Computed values

hydroxylated α-cristobalite SiO2(101) (single silanols, 4.9 OH/nm²), reaction O-H* + InMe2(dmp) → O-InMe(dmp)* + CH4 (first ligand exchange; dmp = 3-dimethylaminopropyl), 1.63 nm² cell / RPBE//r2SCAN+rVV10 (remark: r2SCAN+rVV10 missed its lab check on barriers) / activation barrier (from the adsorbed state): 0.75 eV / transition-state energy (relative to the separated reactants): 0.96 eV / reverse barrier (from the adsorbed products): 1.45 eV
the gas-phase protolysis Al(OH)2F + H2O → Al(OH)3 + HF / collision-limit rate theory on CCSD(T)//ωB97X-D3(BJ) (remark: the same calculation in ωB97M-V missed its lab check on rates; no saddle was found, and the real rate may be far lower) / log10 of an upper bound on the rate constant in cm³ molecule⁻¹ s⁻¹ (100 °C, high-pressure limit): -16.5 / log10 of an upper bound on the rate constant in cm³ molecule⁻¹ s⁻¹ (200 °C, high-pressure limit): -15.1 / log10 of an upper bound on the rate constant in cm³ molecule⁻¹ s⁻¹ (300 °C, high-pressure limit): -14.1 / log10 of an upper bound on the rate constant in cm³ molecule⁻¹ s⁻¹ (400 °C, high-pressure limit): -13.5
β-Ga2O3, pair made of a substitutional Si impurity at the Ga site and a substitutional Al impurity at the Ga site, charge +1, at a 6-fold site of Ga and a 4-fold site of Ga, Cs symmetry, local vibrational mode: the 3rd highest of 4 / HSE06 at r2SCAN's lattice (remark: its lab check passed, but had no case like this) / harmonic wavenumber: 865 cm-1
ZnSe (space group F-43m), copper on the zinc sublattice at the Se-core 30° Shockley partial dislocation, Burgers vector 1/6⟨112⟩, line along ⟨110⟩, glide plane (111), lowest core structure found, one defect per 16.0 Å of line / DFT-r2SCAN (remark: not checked against measurements) / transition level above the bulk valence band (0/-1, in the bulk): 0.48 eV
hexagonal BN, pair made of the N vacancy and a substitutional Be impurity at the B site, at the measured lattice, charge +1, spin 1/2, about Cs symmetry, nucleus: Be with 3 N at 1.56 to 1.92 Å, part of the defect, 3.0 Å from the atom with the most spin / DFT-HSE06 (remark: this charge is never the stable one) / isotropic ⁹Be hyperfine coupling a: 0.86 MHz / axial ⁹Be hyperfine coupling b (A∥ = a + 2b): -0.82 MHz / net spin on the atom (in its Voronoi cell): 0.059 electrons / net p spin on the atom (in its PAW sphere): 0.009 electrons
CdTe (space group F-43m), In_Cd substitutional defect at a 30° Shockley partial with Cd core, Burgers vector 1/6⟨112⟩, line along ⟨110⟩, glide plane (111), core structure: glide set, unreconstructed, one defect per 18.5 Å of line / DFT-r2SCAN (remark: not checked against measurements; includes the potential of a charged line, which depends on the cell) / transition level above the bulk valence band (+1/-1, at the core): 0.52 eV
gaseous FeH(CO)4, name: tetracarbonylhydridoiron / binary-encounter-Bethe (BEB) theory on G0W0 levels//ωB97X-D3(BJ) (remark: not checked against measurements) / total electron-impact ionization cross section at 10 eV: 0.219 Å² / total electron-impact ionization cross section at 12 eV: 0.710 Å² / total electron-impact ionization cross section at 15 eV: 1.49 Å² / total electron-impact ionization cross section at 20 eV: 4.02 Å² / total electron-impact ionization cross section at 30 eV: 8.93 Å² / total electron-impact ionization cross section at 50 eV: 13.7 Å²
CH3CHCHC(ads) on the mixed Mo–Si termination of tetragonal MoSi2(110) / optB88-vdW//rev-vdW-DF2 (remark: the same calculation in rev-vdW-DF2 missed its lab check) / formation energy (against CH4(g) and H2(g)): 2.83 eV
outward diffusion of Cl at the Al-terminated Al3Ta(110) surface, 1.4 Cl atoms/nm², from its most stable site 2.15 to 5 Å deep to that on the surface / BEEF-vdW on rescaled rev-vdW-DF2 geometries (remark: not checked against measurements; metastable, as a structure with a displaced host atom lies over 1 eV lower; the saddle leads to a state with a displaced host atom; not the effective barrier, as the route passes a lower minimum that would trap the atom) / energy of the saddle point relative to the starting site (without zero-point energy): 0.12 eV
orthorhombic YF3 (space group Pnma), substitutional H impurity at the F site, on the 8d site with 3 Y + 8 F neighbours at a mean 2.55 Å / DFT-HSE06 / distance from the H atom to its nearest neighbour, F (charge +2): 1.10 Å / displacement of the H atom from the lattice site (charge +2): 1.69 Å / distance from the H atom to its nearest neighbour, Y (charge 0): 2.24 Å / displacement of the H atom from the lattice site (charge 0): 0.03 Å / distance from the H atom to its nearest neighbour, Y (charge -2): 2.07 Å / displacement of the H atom from the lattice site (charge -2): 0.87 Å
V_O–2H complex near the Al2O3/cation-terminated In0.5Ga0.5As(001) interface, 0.1 Å into the In0.5Ga0.5As from interface 1, the upper cation-terminated (001) face of In0.5Ga0.5As against Al2O3 / HISS (remark: one site in one model; not checked against measurements) / passivation reaction energy (negative if exothermic) exchanging atoms with H2 molecules (Fermi level at mid-gap of In0.5Ga0.5As): -0.09 eV
bare β-Si3N4(0001), surface Si atom (bonded to 3 N, and to C of the adsorbate; 0.2 Å below the adsorbate-free surface's top heavy atom) beside reacted Ta(NMe2)5 (split into C8H23N4Ta (on N and Si), H (on N) and C2H6N (on Si)), coverage 0.67 per nm² / r2SCAN on r2SCAN+rVV10 geometries (remark: the surface is metastable, as it has a lower form; other products may be lower) / Bader charge of Si (ground state): 2.99 e / Bader charge of Si (with the core hole, counting its charge): 2.68 e
bare anatase TiO2(101), N atom (bonded to 2 C and Si) of intact adsorbed SiH(NMe2)3, coverage 0.86 per nm² / HSE06 ΔSCF on r2SCAN+rVV10 geometries (remark: its lab check passed, but had no case like this; at best metastable, as a reacted form is lower) / core-level N 1s binding energy (from the vacuum level of the adsorbate-free surface, calibrated to one measured line): 404.42 eV
3C-SiC (space group F-43m), pair made of a substitutional P impurity at the Si site and a substitutional B impurity at the C site, 3C polytype, charge +1, spin 1/2, about Cs symmetry, nucleus: Si with 3 C at 1.87 to 1.90 Å and 1 B at 2.01 Å, 2.01 Å from the atom with the most spin, mean of 2 alike / r2SCAN on HSE06 geometries (remark: probably depends on the cell's size; the isotropic part lacks core polarization) / isotropic ²⁹Si hyperfine coupling a: -4.18 MHz / axial ²⁹Si hyperfine coupling b (A∥ = a + 2b): -11.9 MHz
the gas-phase oxidative addition Ru(cymene) + Si2H6 → Ru(cymene)(SiH3)2, cymene: p-cymene / collision theory for hard spheres 5 Å across (remark: not checked against measurements; no saddle was found, and the real rate may be far lower; one step's saddle wasn't found in DFT; may be far slower at low pressure) / log10 of an upper bound on the rate constant in cm³ molecule⁻¹ s⁻¹ (100 °C, high-pressure limit): -9.5 / log10 of an upper bound on the rate constant in cm³ molecule⁻¹ s⁻¹ (200 °C, high-pressure limit): -9.5 / log10 of an upper bound on the rate constant in cm³ molecule⁻¹ s⁻¹ (300 °C, high-pressure limit): -9.4 / log10 of an upper bound on the rate constant in cm³ molecule⁻¹ s⁻¹ (400 °C, high-pressure limit): -9.4
hydroxylated wz-ZnO(10-10) surface bearing 3.0 terminal and 3.0 bridging OH plus 3.0 H2O per nm², reaction O-H* + Zr(NMe2)4 → O-Zr(NMe2)3* + HNMe2 (first ligand exchange), 1.34 nm² cell / HSE06-D3(BJ)//r2SCAN+rVV10 (remark: r2SCAN+rVV10 missed its lab check on barriers; a barrierless path may exist; a higher saddle may lie on the way; a lower path may exist; the saddle covers only a later part of the step) / activation barrier (from the start of the path): 0.22 eV / transition-state energy (relative to the separated reactants): -1.34 eV / overall barrier (largest rise from any state to a later one, desorption included): 0.22 eV
hydroxylated alpha-Al2O3 (1-102) carrying 4.1 × 10¹⁴ terminal and 4.1 × 10¹⁴ bridging OH per cm², band of the rock of CH3 bonded to Si (mixed with the antisymmetric Si-C stretch of CH3 bonded to Si; the 3rd highest in wavenumber of 3 such; 2 modes per cell) at the reacting site after the step O-H* + SiMe3(NMe2) → O-SiMe3* + HNMe2, 1.2 nm² cell / DFT-PBEsol (remark: not checked against measurements; the product may have lower forms) / infrared intensity (per cell, field normal to the surface): 0.1 km/mol
stack of ZrO2 (monoclinic, (010) orientation) between TiN(001) electrodes with its oxygen content raised by 5.5 atoms/nm², added B atom (bonded to 2 O at 1.35 Å and 1 N at 1.44 Å; 1.2 Å outside the electrode's outer plane) at interstitial B (1.2 Å outside the electrode's outer plane) in a stack / r2SCAN ΔSCF (remark: atoms' shifts narrowly missed their lab check; one small model of the interface; includes a wider rearrangement of the stack; the oxide's binding energies are probably too high) / core-level B 1s binding energy (from the Fermi level, calibrated to one measured line): 191.40 eV
amorphous In-Ga-Zn oxide (In:Ga:Zn = 1:2:1), Zn atom (bonded to 4 O; 3.44 Å from the defect) (the lower in coupling of 2 such) at interstitial H (charge -1; as H on metal; nearest metals Ga at 1.6 Å, In at 2.1 Å, Zn at 2.9 Å, Zn at 3.4 Å and Zn at 3.4 Å) / HSE06 on r2SCAN geometries (remark: such values missed their lab check; a learned potential made the glass; usually not the lowest form at this charge; includes a lasting rearrangement of the glass) / quadrupole coupling C_Q of ⁶⁷Zn: -34.1 MHz
bare Pt(111), F atom (bonded to Pt of the surface) of the adsorbed product of the step WF6 → WF5* + F*, coverage 0.94 per nm² / PBEsol ΔSCF on r2SCAN+rVV10 geometries (remark: not checked against measurements; the program warned about the relaxation's electronic state; the product may have lower forms) / core-level F 1s binding-energy shift (relative to F bonded to W in gaseous WF6, after adding the adsorbate-free surface's work function): -6.05 eV
amorphous LaAlO3, reaction Al-O + NH3 → Al-NH2 + H-O of one molecule with one Al-O bond, lowest found in a search over such bonds / PBE0-D3(BJ) on r2SCAN+rVV10 geometries (remark: barely checked against measurements; a learned potential made the glass; probably about 0.2 eV too low, to judge by coupled cluster on molecules; the search is unsure in glasses with a metal) / transition-state energy (relative to the free gas and the empty glass): -0.17 eV
a-In-Ga-O (cation ratio In:Ga = 2:1), O atom (neighbours Ga at 1.84 Å (which has 4 O), In at 2.14 Å (5 O), In at 2.15 Å (6 O)), defect-free, quenched sample 6 / r2SCAN ΔSCF (remark: not checked against measurements; a learned potential made the glass) / core-level O 1s binding-energy shift (relative to its element's mean in the defect-free film): -0.06 eV
VSi2 (space group P6222), C40 structure, in tension along [2-1-10], other stresses relaxed / DFT-PBEsol (remark: the same calculation in r2SCAN missed its lab check) / ideal tensile strength (first peak of the true stress): 31.5 GPa
the reaction Si2H6* → SiH3SiH2* + H* on Ru(10-15) precovered with 2.4 Me-amd per nm², 1.69 nm² cell, Me-amd: N,N'-dimethylacetamidinate / harmonic transition-state theory on r2SCAN+rVV10//rev-vdW-DF2 (remark: the same calculation in rev-vdW-DF2 missed its lab check on clean surfaces' barriers; an adsorbate has partly split; an adsorbed state may be short-lived) / log10 of the backward rate constant in s⁻¹ (300 °C, per site at unit coverages): 7.9
In at the coincidence interface of Cu(111) with C-terminated 3C-SiC(-1-1-1), one solute atom per 0.72 nm², matched at 13:9 surface cells, rotated by 13.9°, SiC strained by -1.4% and -1.4% / DFT-PBEsol (remark: the same calculation in r2SCAN missed its lab check; an idealized interface, with no sites tried inside the SiC; includes a transfer of charge that parted faces wouldn't have) / Rice-Wang change in the work of separation per solute atom (negative if embrittling) (solute on the SiC fracture surface): -2.06 eV
m-HfO2, pair made of a substitutional Ti impurity at the Hf site and a substitutional Lu impurity at the Hf site, charge +1, spin 1, about C1 symmetry, nucleus: O with 2 Hf at 2.13 to 2.21 Å and 1 Lu at 2.30 Å, 5.09 Å from the atom with the most spin / PBEsol on HSE06 geometries / isotropic ¹⁷O hyperfine coupling a: -9.31 MHz / axial ¹⁷O hyperfine coupling b (A∥ = a + 2b): -34.8 MHz / quadrupole coupling eQVzz/h of ¹⁷O: -7.39 MHz / net spin on the atom (in its Voronoi cell): 0.489 electrons
the aqueous cleavage of the Ge-Ge bond of Ge(OGeH3)2(GeH3)-GeH3 (a cluster model of germanium under its native oxide) by HF, 3 further explicit waters, etchant at 1 mol/L, associative path / LC-ωPBE-D3(BJ)/SMD//B3LYP-D4 (remark: this method missed its lab check) / Gibbs energy of the reactant complex relative to the separated reactants (25 °C): 12.7 kJ/mol / Gibbs energy of the first transition state relative to the separated reactants (Ge-F forms and 2 H transfers, 25 °C): 69.6 kJ/mol / Gibbs energy of the first intermediate relative to the separated reactants (adduct, 25 °C): 61.1 kJ/mol / Gibbs energy of the second intermediate relative to the separated reactants (with the bond broken and a new group on the center, 25 °C): 123.4 kJ/mol / Gibbs energy of the third transition state relative to the separated reactants (H transfer, 25 °C): 123.8 kJ/mol / Gibbs energy of the product complex relative to the separated reactants (25 °C): -2.1 kJ/mol
an extra Au atom in organosilicate glass (SiCOH) with one methyl group to each Si, Fermi level at mid-gap / r2SCAN+rVV10 on r2SCAN geometries (remark: not checked against measurements; the glass is a bond-switching model) / most stable charge state: 0.00 e
CH3CCH2 on Hf/N-terminated HfN(100) / RPBE//rev-vdW-DF2 (remark: the same calculation in rev-vdW-DF2 missed its lab check) / formation energy (against CH4(g) and H2(g)): 3.35 eV
RhSi (space group Pnma), Cl_i diffusion, at rest Cl takes a site of Si and pushes that atom out, in the fastest direction, along [010] / PBEsol + harmonic transition-state theory on rescaled r2SCAN geometries and vibrations (remark: not checked against measurements; the small cell strains the saddle, raising its energy; the barrier for three-dimensional diffusion is at rougher settings; one hop wasn't confirmed by a DFT saddle, so a barrier may be higher; most of the impurity would be trapped at vacancies, so a measured diffusivity would be lower) / log10 of the diffusivity in m²/s (100 °C): -20.6 / log10 of the diffusivity in m²/s (400 °C): -14.3 / log10 of the diffusivity in m²/s (800 °C): -11.3 / activation energy of diffusion (Arrhenius slope at 400 °C): 1.05 eV / log10 of the diffusion prefactor D0 in m²/s (400 °C): -6.4
α-Ge, Mg substitutional, at the measured lattice, charge -1, spin 1/2, about Cs symmetry, nucleus: Ge with 3 Ge at 2.42 to 2.44 Å and 1 Mg at 2.51 Å, 4.17 Å from the atom with the most spin, mean of 2 alike / DFT-HSE06 (remark: not fully relaxed; probably depends on the cell's size; sensitive to the k-mesh; the isotropic part lacks core polarization) / isotropic ⁷³Ge hyperfine coupling a: -5.31 MHz / axial ⁷³Ge hyperfine coupling b (A∥ = a + 2b): -2.09 MHz
cubic Sc2O3 (space group Ia-3), pair made of a substitutional Zr impurity at the Sc site and a substitutional N impurity at the O site, in its lowest form at each charge / DD-r2SCAN (remark: the supercell may bias an open shell's anisotropy; not checked against measurements) / lowest principal value of the elastic dipole (positive if it expands the crystal) (charge +1, Fermi level at the valence band top): 3.9 eV / middle principal value of the elastic dipole (positive if it expands the crystal) (charge +1, Fermi level at the valence band top): 4.7 eV / highest principal value of the elastic dipole (positive if it expands the crystal) (charge +1, Fermi level at the valence band top): 6.7 eV